Calculations on RhNi$_4$ [I4/m] with MVS (remark: doubtful: the average over energy may be far from the value at the Fermi level itself, and can even change the other way) yield a DOS within ~0.4 eV of E$_F$ of 1.187 states/eV per atom.

Calculations on Sb substituting for Te (next to 4 Cd) in Cd3Hg2Se2Te3 [Cm] (1 in 9) with PET-OMat-S (machine-learned potential) yield an energy of substitution of 1.50 eV.

With HSE06, we obtain for a Re-on-Mn substitution (site 1 of 2) in ZnMnSiO$_5$ [P-1] (1 in 4) (remark: not the ground state; doubtful) a calculated width of the largest electronic gap close to E$_F$ of 0.820 eV.

With rev-vdW-DF2, we obtain for a Ga-on-Zn substitution in Ca$_3$Cu$_2$Zn$_2$Sb$_4$ [P-3m1] (1 in 6) (remark: doubtful: it includes the strain energy of another functional's geometry) an energy of substitution of 0.56 eV.

With HSE06, we obtain for a Ge-on-Sn substitution in Cu$_3$Sn$_2$Bi [P6$_3$/mmc] (1 in 12) an energy of substitution of 0.48 eV.

With r2SCAN, we obtain for a neutral interstitial N atom in La$_2$Pt$_2$Pd$_4$B [I4/mmm] (36-atom cell) a DOS within ~0.4 eV of E$_F$ of 0.281 states/eV per atom.

Calculations on the MgAg$_2$Cu (100) surface [I-4m2] (9.8 Å film) with v2-sregTM yield a work function of 4.04 eV.

With LDA, we obtain for a two-dimensional (2D) nanosheet of Sc$_2$BiSbTe$_6$ [Pm] (2 layers) (remark: doubtful) a CBM depth below vacuum of 5.81 eV.

With HSE06, we obtain for the Bi$_3$InTe$_6$ (110) surface [Cmc2$_1$] (9.6 Å film) a CBM depth below vacuum of 4.36 eV.

With OFR2, we obtain for Sn$_4$Si$_3$Ge [P3m1] (remark: doubtful: it includes the strain energy of another functional's geometry) an energy relative to the composition-weighted average of SnGe and SnSi in their P63/mmc forms of 2.317 meV atom⁻¹.

Calculations on GaSbSeTe2 [Cm] with rev-vdW-DF2 yield a mean nearest-neighbour distance of 2.679 angstrom and an average distance d$_{avg}$ from Ga to the 6 nearest atoms of 3.172 angstrom.

With LDA, we obtain for the (11-20) surface of TiV3C2P2 [P3m1] (4.6 Å film) a calculated energy gap of 0.00 eV.

With SevenNet-0 (machine-learned potential), we obtain for Pd$_5$Se [C2/m] a frequency of the lowest Γ-point optical mode (negative values denote imaginary frequencies) of -98.86 cm-1.

Calculations on the (110) surface of Zr2RuZn [P4/mmm] (9.2 Å film) with r2SCAN+D3(BJ)-ATM yield a work function of 4.09 eV.

With HSE06, we obtain for a Ni-on-Mn substitution in MnFe$_4$B$_2$P [Fmmm] (1 in 4) (remark: doubtful: it includes the strain energy of another functional's geometry) an energy of substitution of -0.23 eV.

With PBEsol, we obtain for a neutral missing Co atom in FeRh$_2$Co [I-4m2] (32-atom cell) a DOS within ~0.4 eV of E$_F$ of 1.407 states/eV per atom, a degree of spin polarisation around E$_F$ of 1.03 % and a maximum local spin moment of 2.569 μB.

With LDA, we obtain for InAl$_4$BAs$_6$ [P3m1] a calculated gap between the highest occupied and lowest unoccupied levels of 0.000 eV.

With PET-OMat-S (machine-learned potential), we obtain for the Ag$_5$Cu$_2$ (11-20) surface [R-3m] (7.0 Å film) a surface energy of 0.92 J/m2.

With r2SCAN, we obtain for the (11-20) surface of Sc4Pd2NiZn [R-3m] (6.9 Å film) a mean nearest-neighbour distance of 2.678 angstrom, a film thickness (nucleus to nucleus) of 4.726 angstrom and a separation of the closest pair of atoms of 2.564 angstrom.

Calculations on the (11-20) surface of NaBeP [P63/mmc] (5.5 Å film) with r2SCAN yield a CBM depth below vacuum of 2.99 eV.

With r2SCAN, we obtain for the Nb$_3$Rh (110) surface [Fm-3m] (4.5 Å film) a mean nearest-neighbour distance of 2.623 angstrom, a film thickness (nucleus to nucleus) of 2.204 angstrom and a separation of the closest pair of atoms of 2.618 angstrom.

Calculations on Zn$_2$GeSiAs$_4$ [I-4] with MS1 yield a directional harmonic mean hole mass ⟨1/m$_h$*⟩⁻¹ of 0.156 m0.

With HISS, we obtain for a neutral Al-on-Ti antisite (site 4 of 5) in Ti5Cu3Al2 [P3m1] (40-atom cell) a DOS within ~0.4 eV of E$_F$ of 0.464 states/eV per atom.

Calculations on a Si-on-Al substitution in BaAl [R-3m] (1 in 14) with vdW-DF3-opt1 yield a calculated gap between the highest occupied and lowest unoccupied levels of 0.000 eV.